First-principles data

[LAK on r2SCAN geometries] Ga-substituted 4H-SiC (P63mc, dopant concentration 7.6×10²⁰ cm⁻³, 1.56% of C positions), periodic array of neutral dopants, site beside 4 Si (hexagonal), at the undoped r2SCAN lattice, site symmetry 3m, no spin-orbit coupling (remark: not checked against measurements; another form is close in energy, and other methods may prefer it): theoretical mean energy of the lowest minority-spin impurity band in the gap (above the valence band edge) = 0.91 eV, theoretical bottom of the lowest minority-spin impurity band in the gap (above the valence band edge) = 0.87 eV, theoretical top of the lowest minority-spin impurity band in the gap (above the valence band edge) = 0.93 eV, filling of the lowest minority-spin impurity band in the gap = 100 %, share on Ga of the lowest minority-spin impurity band in the gap = 30 %, share on Ga's neighbors of the lowest minority-spin impurity band in the gap = 26 %